DFT results

NaNdTe2 (R-3m) by r²SCAN+rVV10 -> effective mass of electrons 0.44 m_e